Simulation summary

r2SCAN gives RbIO4 (I4_1/a, #88) an rms thermal displacement of Rb atoms parallel to c at 298 K of 0.144 Å, a 298 K rms displacement ⟨u_⊥c²⟩^(1/2) of rubidium atoms of 0.151 Å, an rms thermal displacement of I atoms parallel to c at 298 K of 0.136 Å, a 298 K rms displacement ⟨u_⊥c²⟩^(1/2) of iodine atoms of 0.128 Å, an rms thermal displacement of O atoms parallel to c at 298 K of 0.167 Å and a 298 K rms displacement ⟨u_⊥c²⟩^(1/2) of oxygen atoms of 0.166 Å.
r2SCAN+rVV10 predicts that Ba2Cd2Sb3 (C2/m, #12) has a Ba a-axis RMS displacement at 298 K of 0.113 Å, a √⟨u_b²⟩ of Ba at 298 K of 0.108 Å, an rms thermal displacement of Ba atoms parallel to c at 298 K of 0.105 Å, a Cd a-axis RMS displacement at 298 K of 0.128 Å, a √⟨u_b²⟩ of Cd at 298 K of 0.120 Å and an rms thermal displacement of Cd atoms parallel to c at 298 K of 0.122 Å.
r2SCAN+rVV10 predicts that Ba2GeSe4 (Ama2, #40) has a Ba a-axis RMS displacement at 298 K of 0.152 Å, a √⟨u_b²⟩ of Ba at 298 K of 0.144 Å, an rms thermal displacement of Ba atoms parallel to c at 298 K of 0.147 Å, a Ge a-axis RMS displacement at 298 K of 0.112 Å, a √⟨u_b²⟩ of Ge at 298 K of 0.123 Å and an rms thermal displacement of Ge atoms parallel to c at 298 K of 0.116 Å.
r2SCAN predicts that hexagonal Mn3Sn (P6_3/mmc, #194) has an rms thermal displacement of Mn atoms parallel to c at 298 K of 0.084 Å, a 298 K rms displacement ⟨u_⊥c²⟩^(1/2) of manganese atoms of 0.090 Å, an rms thermal displacement of Sn atoms parallel to c at 298 K of 0.079 Å and a 298 K rms displacement ⟨u_⊥c²⟩^(1/2) of tin atoms of 0.078 Å.
r2SCAN+rVV10 predicts that InGaAlSb3 (Imm2, #44) has an Al a-axis RMS displacement at 298 K of 0.108 Å, a √⟨u_b²⟩ of Al at 298 K of 0.111 Å, an rms thermal displacement of Al atoms parallel to c at 298 K of 0.111 Å, a Sb a-axis RMS displacement at 298 K of 0.105 Å, a √⟨u_b²⟩ of Sb at 298 K of 0.104 Å and an rms thermal displacement of Sb atoms parallel to c at 298 K of 0.106 Å.
r2SCAN+rVV10 gives Sr2CaP2 (Cmc2_1, #36) a Sr a-axis RMS displacement at 298 K of 0.110 Å, a √⟨u_b²⟩ of Sr at 298 K of 0.117 Å, an rms thermal displacement of Sr atoms parallel to c at 298 K of 0.117 Å, a Ca a-axis RMS displacement at 298 K of 0.093 Å, a √⟨u_b²⟩ of Ca at 298 K of 0.101 Å and an rms thermal displacement of Ca atoms parallel to c at 298 K of 0.110 Å.
r2SCAN predicts that BaPtTeO6 (P312) has an rms thermal displacement of O atoms parallel to c at 298 K of 0.101 Å and a 298 K rms displacement ⟨u_⊥c²⟩^(1/2) of oxygen atoms of 0.088 Å.
r2SCAN predicts that Ba2V2O7 (P-1, #2) has a Ba a-axis RMS displacement at 298 K of 0.107 Å, a √⟨u_b²⟩ of Ba at 298 K of 0.113 Å, an rms thermal displacement of Ba atoms parallel to c at 298 K of 0.097 Å, a V a-axis RMS displacement at 298 K of 0.095 Å, a √⟨u_b²⟩ of V at 298 K of 0.093 Å and an rms thermal displacement of V atoms parallel to c at 298 K of 0.087 Å.